Computed values

According to binary-encounter-Bethe (BEB) theory on G0W0 levels//ωB97X-D3(BJ), gaseous Pd(allyl)(NH2) (name: (allyl)(amido)palladium) (remark: not checked against measurements) has a peak total electron-impact ionisation cross-section of 18.2 Å² and an electron energy at the peak of the ionisation cross section of 74 eV. At the binary-encounter-Bethe (BEB) theory on G0W0 levels//ωB97X-D3(BJ) level, gaseous Zr(OtBu)2 (name: bis(tert-butoxo)zirconium) (remark: not checked against measurements; spin-contaminated) shows a peak total electron-impact ionisation cross-section of 33.1 Å² and an electron energy at the peak of the ionisation cross section of 72 eV. According to binary-encounter-Bethe (BEB) theory on G0W0 levels//ωB97X-D3(BJ), gaseous ZrCl(OEt) (name: chloro(ethoxo)zirconium) (remark: not checked against measurements; a ground state's spin is unsure) has a peak total electron-impact ionisation cross-section of 16.9 Å² and an electron energy at the peak of the ionisation cross section of 70 eV. At the binary-encounter-Bethe (BEB) theory on G0W0 levels//ωB97X-D3(BJ) level, gaseous SiMe3(NC4H8) (name: trimethyl(pyrrolidino)silane) (remark: this method missed its lab check) shows a peak total electron-impact ionisation cross-section of 26.8 Å². According to binary-encounter-Bethe (BEB) theory on G0W0 levels//ωB97X-D3(BJ), gaseous WFCl3 (name: trichlorofluorotungsten) (remark: not checked against measurements) has a peak total electron-impact ionisation cross-section of 16.0 Å² and an electron energy at the peak of the ionisation cross section of 74 eV. At the binary-encounter-Bethe (BEB) theory on G0W0 levels//ωB97X-D3(BJ) level, gaseous GaH(NH2) (name: amidohydridogallium) (remark: this method missed its lab check) shows a peak total electron-impact ionisation cross-section of 6.71 Å². According to binary-encounter-Bethe (BEB) theory on Hartree-Fock orbitals with an ωB97M-V threshold, gaseous PH2(NHtBu) (name: (tert-butylamino)phosphine) (remark: this method missed its lab check) has a peak total electron-impact ionisation cross-section of 16.9 Å². At the binary-encounter-Bethe (BEB) theory on Hartree-Fock orbitals with an ωB97M-V threshold level, gaseous Si(iPr)4 (name: tetraisopropylsilane) (remark: this method missed its lab check) shows a peak total electron-impact ionisation cross-section of 36.1 Å². According to binary-encounter-Bethe (BEB) theory on Hartree-Fock orbitals with an ωB97M-V threshold, gaseous InH3(PH3) (name: trihydrido(phosphine)indium) (remark: this method missed its lab check) has a peak total electron-impact ionisation cross-section of 10.2 Å². At the binary-encounter-Bethe (BEB) theory on Hartree-Fock orbitals with an ωB97M-V threshold level, gaseous BH3 (name: borane) (remark: this method missed its lab check) shows a peak total electron-impact ionisation cross-section of 3.24 Å². According to binary-encounter-Bethe (BEB) theory on G0W0 levels//ωB97X-D3(BJ), gaseous SOCl2 (name: thionyl chloride) (remark: this method missed its lab check) has a peak total electron-impact ionisation cross-section of 11.1 Å². At the binary-encounter-Bethe (BEB) theory on G0W0 levels//ωB97X-D3(BJ) level, gaseous Al(NMe2)3 (name: tris(dimethylamido)aluminium) (remark: this method missed its lab check) shows a peak total electron-impact ionisation cross-section of 29.3 Å². At the binary-encounter-Bethe (BEB) theory on G0W0 levels//ωB97X-D3(BJ) level, gaseous Ni(OH)(acac) (name: (acetylacetonato)(hydroxo)nickel) (remark: not checked against measurements) shows a peak total electron-impact ionisation cross-section of 20.4 Å² and an electron energy at the peak of the ionisation cross section of 91 eV. According to binary-encounter-Bethe (BEB) theory on G0W0 levels//ωB97X-D3(BJ), gaseous RuF6 (name: ruthenium hexafluoride) (remark: not checked against measurements) has a peak total electron-impact ionisation cross-section of 11.4 Å² and an electron energy at the peak of the ionisation cross section of 118 eV. According to binary-encounter-Bethe (BEB) theory on G0W0 levels//ωB97X-D3(BJ), gaseous HfMe (name: methylhafnium) (remark: not checked against measurements) has a peak total electron-impact ionisation cross-section of 10.8 Å² and an electron energy at the peak of the ionisation cross section of 52 eV. According to binary-encounter-Bethe (BEB) theory on Hartree-Fock orbitals with an ωB97M-V threshold, gaseous Zn(OEt)2 (name: diethoxozinc) (remark: this method missed its lab check) has a peak total electron-impact ionisation cross-section of 15.8 Å². At the binary-encounter-Bethe (BEB) theory on Hartree-Fock orbitals with an ωB97M-V threshold level, gaseous As(NH2)2 (name: diamidoarsenic) (remark: this method missed its lab check) shows a peak total electron-impact ionisation cross-section of 9.10 Å².